DFT results

We ran PBEsol on Fe_{Pd} (next to 8 Mg, 1 Ni and 5 Pd) in tetragonal Mg5 Ni1 Pd4 (P4/mmm) (site fraction 1/16) and found that its density of electronic states g(E) within roughly 0.4 eV on either side of the Fermi level is 0.396 states/eV per atom, its spin polarization around the Fermi energy is -16.25 %, its net spin magnetisation per cell is 1.867 Bohr magnetons and its maximum site-projected spin moment is 2.315 Bohr magnetons.

When the (0 0 1) tetragonal Co1 Ni2 surface (I4₁/amd) (5.2-Å-thick slab) is calculated with PBEsol, the density of electronic states g(E) within roughly 0.2 eV on either side of the Fermi level is 1.668 states/eV per atom and the maximum site-projected spin moment is 1.924 Bohr magnetons.